Simulation summary

Ge$_{11}$C$_5$ (P3m1) by GFN1-xTB (tight binding) (remark: without LO-TO splitting) -> highest zone-center phonon 1416 cm⁻¹
GaAs$_2$ (Pa$\bar{3}$) by PBEsol -> longitudinal speed of sound in a polycrystal 4.247 km/s, transverse speed of sound in a polycrystal 2.167 km/s, elastic Debye temperature 266.0 K